HfAu$_2$ [I4/mmm] was studied in r²SCAN (remark: without LO-TO splitting), where its top zone-centre optical mode equals 145 cm-1.